Calculated properties

With spin-polarised G0W0 from r²SCAN (with PBEsol+U's spin-orbit coupling added), we obtain for CrVO4-type VPO4 (Cmcm) (start: r²SCAN) a fundamental gap from one-shot GW on top of r2SCAN with SOC included of 2.76 eV, a CBM exchange splitting Δ$_{ex}$ (G₀W₀/r²SCAN + SOC) of 0.00 eV and a position of the lowest empty d state relative to the CBM from r²SCAN-based G₀W₀ with spin-orbit coupling of 0.00 eV.